Calculated properties

DFT-PBEsol gives IrRh2Pt(11-20) surface [R-3m] (thickness t = 12.2 Å) a N(E) within ~0.2 eV of EF of 1.463 states/eV per atom.
DFT-PBEsol predicts that MoNi8 [I4/mmm] has a N(E) within ~0.2 eV of EF of 1.260 states/eV per atom, a Hill-averaged shear modulus GH of 101.5 GPa, a Young's modulus E in the Hill approximation of 267.2 GPa, an elastic stiffness c11 of 410.6 GPa, an elastic stiffness c12 of 114.4 GPa and an elastic stiffness c13 of 203.6 GPa.
DFT-PBEsol predicts that BaNiSnGe2(100) surface [I4mm] (thickness t = 6.9 Å) has a N(E) within ~0.2 eV of EF of 0.600 states/eV per atom.
DFT-PBEsol predicts that the (100) surface of SrIn5 [Cmmm] (4.7 Å film) (remark: doubtful) has a N(E) within ~0.2 eV of EF of 0.602 states/eV per atom.
DFT-HSE06 predicts that Mn3Ga2Al2(100) surface [C2/m] (thickness t = 8.1 Å) has a N(E) within ~0.2 eV of EF of 0.465 states/eV per atom, a degree of spin polarisation around EF of -30.65 % and a highest spin moment of any atom of 4.114 Bohr magnetons.
BEEF-vdW predicts that the (10-11) surface of Sc4Pt2Ag [R-3m] (3.9 Å film) has a N(E) within ~0.2 eV of EF of 1.033 states/eV per atom.
DFT-HSE06 gives Ti5WGe2Si2(100) surface [Cmmm] (thickness t = 3.5 Å) a N(E) within ~0.2 eV of EF of 0.709 states/eV per atom.
BLYP gives SrPtAuSn2 [P4/nmm] (remark: doubtful) a N(E) within ~0.2 eV of EF of 0.399 states/eV per atom.
DFT (LDA) predicts that Y5Ru4Ni(101) surface [P4/mmm] (thickness t = 9.9 Å) has a N(E) within ~0.2 eV of EF of 0.820 states/eV per atom.
DFT-PBEsol predicts that ScOsGe(10-10) surface [P-62m] (thickness t = 18.0 Å) has a N(E) within ~0.2 eV of EF of 0.420 states/eV per atom.
DFT-PBEsol predicts that Ta4N5(100) surface [I4/m] (thickness t = 6.8 Å) has a N(E) within ~0.2 eV of EF of 0.263 states/eV per atom.
r2SCAN+SOC gives MoPt4 [I4/m] a N(E) within ~0.2 eV of EF of 0.811 states/eV per atom.